GeCO2Cl [C2/m], on the lattice of PbCO2Cl; DFT (r2SCAN) (remark: without LO-TO splitting); maximum zone-center phonon frequency (no LO-TO splitting) 1698 cm⁻¹
tetragonal GaZn3La [I4mm, no. 107]; hybrid DFT (HSE06); average DOS within approximately ±0.2 eV of the Fermi level 0.333 states/eV per atom